DFT results

r2SCAN+rVV10 run on Ba6PN2 [C2/m] finished: theoretical layer band gap = 0.00 eV
HSE06 run on YGaF6 [C2/m] finished: theoretical layer band gap = 8.97 eV
HSE06 run on C22H24O16Pr2 [P-1] (remark: 4f levels left out) finished: theoretical layer band gap = 5.02 eV
HSE06 run on ordered CaI1.5Cl0.5 [C2/m] finished: theoretical layer band gap = 5.10 eV
HSE06 run on SnSiSe3 [P21/c] finished: theoretical layer band gap = 2.50 eV
r2SCAN+rVV10 run on molybdenum sulfoselenide (MoSeS) [R3m] finished: theoretical layer band gap = 1.64 eV, theoretical layer least direct gap = 1.68 eV
HSE06 run on Ge3As2Te6 [R-3m] finished: theoretical layer band gap = 0.46 eV
HSE06 run on C8H4O4Sn [C2] finished: theoretical layer band gap = 3.47 eV